Computed values

PBEsol ΔSCF on r²SCAN+rVV10 geometries gives a surface In atom (bonded to 5 O, and to O of the adsorbate; 0.9 Å below the adsorbate-free surface's top heavy atom) beside intact adsorbed EtOH on bare bixbyite In2O3(111) (coverage 0.56 per nm²) (remark: its calibration, in a metal, may not carry over) an In 3d5/2 BE (vs. E_vac of the adsorbate-free surface, one-point calibration to experiment) of 449.24 eV.